First-principles data

formula; symmetry; functional; refractive index in the long-wavelength limit; optical dielectric constant; refractive index at a wavelength of 589 nm; long-wavelength refractive-index anisotropy; birefringence at 589 nm; direct absorption onset at α = 1 μm⁻¹ [eV]
SnSb4Te7; P-3m1; r2SCAN+rVV10 shifted to the HSE06 gap; 6.43; 41.3; 4.60; 0.529; 1.097; 0.56